r2SCAN+rVV10 run on La2O [R-3m] finished: formation energy = -1.9 eV/atom